{"formula": "Ga3NAs2", "sg": "P3m1", "xc": "PET-MAD-S 1.6 (machine-learned potential)", "cell volume per atom [Å³ per atom]": 18.8}